Simulation summary

Compound, System, Theory, Remark, Result
H-terminated Ge(100)-(2×1) (one H per dimer atom), "band of the wag of CH2 bonded to C and N (mixed with the umbrella of CH3 bonded to C; 3 modes per cell) at the reacting site after the step Ge-H* + Hf(NEtMe)4 → Ge-Hf(NEtMe)3* + HNEtMe, 1.3 nm² per periodic cell", PBEsol, not checked against measurements; the product may have lower forms, "integrated IR absorption intensity per cell, polarised along the surface normal 4.4 km/mol"
otherwise H-terminated Si(111), "band of the antisymmetric Si-H stretch of SiH2 bonded to two Si (one mode per cell) at the reacting site after the step Si2H6(g) → Si2H5* + H* (at two neighbouring top atoms (bare Si and bare Si)), 1.2 nm² per periodic cell", rev-vdW-DF2, not checked against measurements; the product may have lower forms, "integrated IR absorption intensity per cell, polarised along the surface normal 0.0 km/mol"
"OH/H-terminated AlN(10-10) (one OH on each surface Al, one H on each surface N)", "band of the O-H stretch of weakly hydrogen-bonded OH bonded to Al and Mo (one mode per cell) at the reacting site after the step O-H* + MoO2Cl2 → O-MoO2Cl* + HCl, 0.9 nm² per periodic cell", rev-vdW-DF2, not checked against measurements; the product may have lower forms, "integrated IR absorption intensity per cell, polarised along the surface normal 4.5 km/mol"
α-cristobalite SiO2(101) with 4.9 single silanols per nm², "band of the O-H stretch of weakly hydrogen-bonded OH bonded to Si (the higher in wavenumber of 2 such; one mode per cell) at the reacting site before the step Hf-O-H* + TiCl4 → Hf-O-TiCl3* + HCl (earlier: HfCl4 binds at O-H and loses Cl as HCl, then H2O replaces the grafted group's Cl with OH, releasing HCl (three times)), 1.6 nm² cell", PBEsol, not checked against measurements, "integrated IR absorption intensity per cell, polarised along the surface normal 2.0 km/mol"
amorphous InGaZnO4 with a surface OH density of 6.9 nm⁻², "band of the O-H stretch of weakly hydrogen-bonded OH bonded to Ga (one mode per cell) at the reacting site before the step O-H* + AlMe3 → O-AlMe2* + CH4, 1.2 nm² per periodic cell", PBEsol, "not checked against measurements; one small patch, and a learned potential made the glass", "integrated IR absorption intensity per cell, polarised along the surface normal 0.0 km/mol"
amorphous HfO2 with a surface OH density of 6.7 nm⁻², "band of the bend of OH bonded to two Hf (the highest in wavenumber of 6 such; one mode per cell) at the reacting site before the step O-H* + O-HfCl3* → (O)2HfCl2* + HCl (earlier: HfCl4 binds at O-H and loses Cl as HCl), 1.2 nm² per periodic cell", PBEsol, "not checked against measurements; one small patch, and a learned potential made the glass", "integrated IR absorption intensity per cell, polarised along the surface normal 4.9 km/mol"
bare (110)-oriented Mo, "band of the antisymmetric C-H stretch of CH3 bonded to N (2 modes per cell) at the reacting site after the step NMe2* → MeN=CH2* + H* (earlier: NMe2 is adsorbed alone), 1.1 nm² per periodic cell", rev-vdW-DF2, not checked against measurements; the product may have lower forms, "integrated IR absorption intensity per cell, polarised along the surface normal 4.0 km/mol"
"one-third dissociated H2S monolayer on zinc-blende ZnS(110) (one molecule per surface Zn, fragments SH and H)", "band of the S-H stretch of hydrogen-bonded SH2 bonded to Zn (the lower in wavenumber of 2 such; one mode per cell) at the reacting site after the step S-H* + MoO2Cl2 → S-MoO2Cl* + HCl, 1.2 nm² per periodic cell", PBEsol, "not checked against measurements; the product may have lower forms; rough, from few k-points", IR intensity per cell summed over both in-plane directions 320 km/mol
"hydroxylated hexagonal La2O3(0001), with 10.0 OH per nm²", "band of the Hf-O stretch of O bonded to Hf and three La (mixed with the skeletal bend at La bonded to eight O; one mode per cell) at the reacting site after the step O-HfCl3* + H2O → O-HfCl2(OH)* + HCl (earlier: HfCl4 binds at O-H and loses Cl as HCl), 1.2 nm² cell", r²SCAN+rVV10, not checked against measurements; one of several forms of this termination; the product may have lower forms, "integrated IR absorption intensity per cell, polarised along the surface normal 57 km/mol"
pristine (0001) facet of alpha-Al2O3, "band of the antisymmetric Al-O stretch of O bonded to three Al and Hf (mixed with the symmetric Hf-O stretch of O bonded to three Al and Hf; Al-O stretch of O bonded to three Al and Hf; one mode per cell) at the reacting site after the step HfCl4 → HfCl3* + Cl*, 1.4 nm² per periodic cell", PBEsol, "not checked against measurements; other bonds also changed, which the equation doesn't show; the product may have lower forms", "integrated IR absorption intensity per cell, polarised along the surface normal 39 km/mol"
β-Si3N4(0001) with 6.0 NH2 and 6.0 NH per nm², "band of the antisymmetric C-H stretch of CH2 bonded to C and Si (one mode per cell) at the reacting site after the step N-H* + Si(nPr)(OMe)3 → N-Si(nPr)(OMe)2* + MeOH, 1.5 nm² cell", PBEsol, "not checked against measurements; the product may have lower forms; rough, from few k-points", IR intensity per cell summed over both in-plane directions 1.2 km/mol
"Si0.5Ge0.5(100), with OH on each dimer's Si and H on its Ge, on alternate sides of the row", "band of the Ge-H stretch of GeH bonded to three Si (one mode per cell) at the reacting site after the step O-H* + HfCl4 → O-HfCl3* + HCl, 1.2 nm² per periodic cell", PBEsol, "not checked against measurements; one random arrangement of the alloy; the product may have lower forms; rough, from few k-points", IR intensity per cell summed over both in-plane directions 25 km/mol
bare (0001)-oriented Ru, "band of the skeletal bend at C bonded to Co, O and three Ru (one mode per cell) at the reacting site after the step CoCp(CO)2 → Co(C5H5)(CO)* + CO*, 1.0 nm² per periodic cell", PBEsol, not checked against measurements; the product may have lower forms, "integrated IR absorption intensity per cell, polarised along the surface normal 0.0 km/mol"
bare (111)-oriented Ir, "band of the antisymmetric Si-C stretch of CH3 bonded to Si (mixed with the rock of CH3 bonded to Si; one mode per cell) at the reacting site after the step SiMe3* → SiMe2* + Me* (earlier: SiMe3(NMe2) dissociates at its bond to NMe2), 1.0 nm² per periodic cell", rev-vdW-DF2, not checked against measurements; the product may have lower forms, "integrated IR absorption intensity per cell, polarised along the surface normal 0.4 km/mol"
"diamond(111), with one H on each top C atom", "band of the C-H stretch of CH bonded to three C (16 modes per cell), 0.9 nm² cell", PBEsol, not checked against measurements, "integrated IR absorption intensity per cell, polarised along the surface normal 200 km/mol"
"NH2/H-terminated GaN(10-10) (one NH2 on each surface Ga, one H on each surface N)", "band of the bend of NH bonded to three Ga (the higher in wavenumber of 2 such; one mode per cell) at the reacting site before the step N-H* + HfCl4 → N-HfCl3* + HCl, 1.0 nm² per periodic cell", PBEsol, "not checked against measurements; rough, from few k-points", IR intensity per cell summed over both in-plane directions 71 km/mol
clean (010) surface of the β polymorph of Ga2O3, "band of the skeletal bend at N bonded to two C and two Ga (mixed with the Ga-N stretch of N bonded to two C and two Ga; skeletal bend at Ga bonded to N and three O; one mode per cell) at the reacting site after the step SiMe3(NMe2) → SiMe3* + NMe2*, 1.4 nm² per periodic cell", PBEsol, not checked against measurements; the product may have lower forms, "integrated IR absorption intensity per cell, polarised along the surface normal 14 km/mol"